{"compound": "(100) Al4Y2Sr6O15 surface", "space_group": "C2", "system": "O-terminated, with O and Al beneath, from the bulk band edges", "method": "DFT-r2SCAN", "VBM depth below vacuum [eV]": 6.47}
{"compound": "(010) Ca2B6O11 surface", "space_group": "P21/c", "system": "O-terminated, with Ca, O and BO beneath, from the bulk band edges", "method": "DFT-HSE06", "VBM depth below vacuum [eV]": 7.66}